First-principles data

monoclinic AlPSe<sub>3</sub> (C2/m); r²SCAN+D3(BJ); cell parameter a: 17.02 Å; b lattice parameter: 3.460 Å; cell length c: 10.04 Å
orthorhombic lead zirconate; GW (G₀W₀@r²SCAN); computed max. energy gap near E<sub>F</sub>: 3.728 eV; computed ε(lowest unoccupied) − ε(highest occupied): 3.728 eV